Computed values

Task: estimate the MACE-MPA-0 (machine-learned potential) result for SnGe2Si3C2 (Cm) (remark: doubtful: it relaxed to a cell whose proportions differ from the given one's by over 8%).
Answer: cell volume per atom 16.9 Å^3/atom

Task: estimate the BEEF-vdW result for a Mg substitutional on Zn (Mg_Zn) in tetragonal Hf-Pd-Zn compound HfPd9Zn2 (No. 123) (1-in-4 replacement).
Answer: electronic DOS in a window of about ±0.4 eV centered on the Fermi energy 0.817 states/eV per atom

Task: estimate the r2SCAN meta-GGA result for a neutral N interstitial in Ca8PdAu5 (I-4) (28-atom cell).
Answer: electronic DOS in a window of about ±0.4 eV centered on the Fermi energy 0.498 states/eV per atom

Task: estimate the r2SCAN meta-GGA result for orthorhombic Mg2ZnNiO4 (magnesium zinc nickel oxide) (No. 65) (remark: not the ground state).
Answer: formation enthalpy -2.16 eV/atom

Task: estimate the r2SCAN meta-GGA result for a neutral Ir vacancy (V_Ir) in orthorhombic Ca-La-Ir compound CaLaIr (No. 62) (24-atom cell, μ_i = μ_i(pure element)).
Answer: E_form 1.94 eV

Q: What does r2SCAN-L give for Hf substituting for Y in YCo2AlC (Cmcm) (1 in 6)?
A: The electronic DOS in a window of about ±0.4 eV centered on the Fermi energy is 0.592 states/eV per atom.

Task: estimate the DFT-LDA result for a neutral Cu-on-Ga antisite in CuHg2GaSe4 (I-42m) (32-atom cell, from the pure elements) (remark: doubtful: it includes the strain energy of another functional's geometry).
Answer: E_form 2.01 eV

Q: What does vdW-DF2 give for a Bi substitutional on In (Bi_In) in Ni3Sn-type Ti3In (1-in-6 replacement) (remark: doubtful: it includes the strain energy of another functional's geometry)?
A: The substitutional energy is 0.34 eV.

Q: What does r2SCAN meta-GGA give for Fe6Al3InSi6 (P1)?
A: The cell volume per atom is 12.4 Å^3/atom.

Q: What does MACE-MPA-0 (machine-learned potential) give for a neutral Rh vacancy in LaNiRhSn2 (P4/nmm) (30-atom cell, from the pure elements)?
A: The E_form is 1.08 eV.

Task: estimate the DFT (PBEsol) result for the (110) surface of Sr4CaTe5 (I4/mmm) (13.1 Å film).
Answer: E_vac − E_VBM 4.55 eV

Q: What does DFT (PBEsol) give for orthorhombic Cr-Ir-Rh compound CrIr2Rh (No. 40)?
A: The electronic DOS in a window of about ±0.4 eV centered on the Fermi energy is 0.910 states/eV per atom, the electron spin polarization in an energy window around E_F is 9.95 % and the highest spin moment of any atom is 0.347 μB.

Q: What does DFT (PBEsol) give for a neutral Cl vacancy (V_Cl) in tetragonal Cs2PbCl2At2 (No. 139) (cell size N_atoms = 35)?
A: The total spin magnetic moment of the cell is 1 μB and the highest spin moment of any atom is 0.127 μB.

Task: estimate the DFT (PBEsol) result for a neutral Al vacancy (V_Al) in tetragonal Y-Ga-Al compound YGa6Al (No. 123) (cell size N_atoms = 64).
Answer: electronic DOS in a window of about ±0.4 eV centered on the Fermi energy 0.401 states/eV per atom

Q: What does PET-MAD-S 1.6 (machine-learned potential) give for triclinic AgAu3Hg4SeS3 (No. 1)?
A: The cell volume per atom is 25.3 Å^3/atom.

Task: estimate the r2SCAN meta-GGA result for the (001) surface of triclinic Au-Zn-Al compound Au8ZnAl2 (No. 2) (13.2 Å thick film).
Answer: workfunction 4.91 eV